First-principles data

According to SevenNet-0 (machine-learned potential), ZnHfF₆ (P3̄1c, #163) (remark: without LO-TO splitting) has a highest zone-center phonon of 609 cm-1.
According to PET-OMat-S (machine-learned potential), Ge₅Se₄Te (Immm, #71) has a volume of 24 Å³/atom.
At the EAM (force field) level, Pd₅Al (P4/mmm, #123) (remark: doubtful: it relaxed to a cell whose proportions differ from the given one's by over 8%) shows a volume of 15 Å³/atom.
At the HSE06+D3 level, Zr₂PdS₆ (P1̄, #2) (with the lattice vectors of Ti₂PdS₆) shows a calculated band gap of 0.8 eV.
According to B1WC, MgGaAlSe2TeS (P1) (P1 order with 100% unlike pairs) has a calculated band gap of 2.8 eV.
At the r2SCAN meta-GGA level, Cu2HgO3 (C2/m) shows a volume of 12 Å³/atom.
According to DFT (PBEsol), Sr₂Fe₄GeP₃ (Amm2, #38) (+2.25% shear deformation between [100] and [010]) has a density of states within about 0.2 eV of the Fermi level of 0.533 states/eV per atom, an energy relative to the unstrained cell of 2.088 meV/atom and a shear stress of 1.854 GPa.
According to sX-LDA, BaSc₂Te₄O₁₂ (P1̄, #2) (-1.2% [100] uniaxial strain) has an onset of strong absorption (10 per μm) of 4.785 eV, a reflectance at 589 nm of 10.73 %, a refractive index at 589 nm of 1.974, an extinction coefficient at 589 nm of 0.000, a refractive index at 193 nm of 2.357 and an extinction coefficient at 193 nm of 0.875.